Calculated properties

Compound	System	Method	Remark	ΔBE(Zn 2p) relative to the Zn mean in the defect-free film [eV]
amorphous Ga-Zn oxide (Ga:Zn = 1:5)	Zn atom (neighbours O at 1.89, 1.97 and 2.12 Å; H at 1.62 Å; nearest metal Zn at 2.77 Å; 1.62 Å from the defect) at interstitial H (charge -1; as H on metal; nearest metals Zn at 1.6 Å, Zn at 1.8 Å, Zn at 3.0 Å, Zn at 3.0 Å and Zn at 3.2 Å)	r²SCAN ΔSCF	not checked against measurements; a learned potential made the glass; usually not the lowest form at this charge; without the cell's charged background, about 0.2 eV higher per unit of positive charge	-0.01